DFT results

formula, space group, system, theory, calculated band gap [eV]
In4AlPAs4, I-4m2, "(100) slab, t_film = 8.4 Å", PBEsol, 1.03